Simulation summary

## Ca1 Rh2 Y1 (P4/mmm)
DFT-LDA results
theoretical band gap: 0.00 eV

## ZrSn2C3 (Imm2)
r²SCAN results
lowest optical phonon at the zone centre (negative if imaginary): 123.0 cm⁻¹
mean lattice thermal conductivity at 300 K: 61.23 W/(m K)
mean lattice thermal conductivity at 300 K with a single isotope of each element: 82.78 W/(m K)

## In1 La2 N1 Y1 (P4/mmm)
r²SCAN results
formation energy: -1.09 eV/atom

## Cd3 Mg2 S4 Se1 (Imm2), (001) biaxial strain, ε$_∥$ = +1.5%, ε$_⊥$ = 0
r²SCAN results
static dielectric constant: 8.3

## Si7C (Amm2), -3% biaxial strain in the (010) plane
HSE results
theoretical band gap: 0.00 eV

## fluorite-type CoSi2 (Fm-3m)
GGA-PBEsol results
remark: without LO-TO splitting
highest zone-center phonon frequency: 343 cm-1

## Hg1 Mg4 S2 Se3 (R3m), +2.4% [11$\bar{2}$0]/[0001] shear strain
HSE results
theoretical band gap: 1.69 eV

## CsLiZnS2 (I-4m2)
HSE06+BSE results
refractive index at 589 nm with excitons: 2.315

## Ag1 Ba2 Cu1 (R3m)
MACE-MPA-0 (machine-learned potential) results
volume: 40.6 Å³/atom

## Cu2 Mg1 Sc3 (P4/mmm)
OFR2 results
formation energy: -0.20 eV/atom

## Ag1 Hf1 Zr1 (P4/nmm), lattice parameters set to ZrTaAg values
HISS+SOC results
theoretical band gap: 0.00 eV

## Ru1 Ti1 W2 (Immm)
r²SCAN results
formation energy: -0.20 eV/atom